DFT results

Na$_3$CrO$_4$ [I-42m] | r²SCAN | V/N: 14.6 Å3/atom
TlPdBr$_3$ [Cmcm] | r2SCAN+rVV10 | V/N: 26.7 Å3/atom